Calculated properties

As2 Ca2 Cd1 (110) surface [Cmc2_1, no. 36], 12.4 Å film; DFT (LDA) (remark: doubtful: it includes the strain energy of another functional's geometry); surface energy 1.04 J/m2
Cu3Au-type TaIr3; HISS; density of states within about 0.4 eV of the Fermi level 0.193 states/eV per atom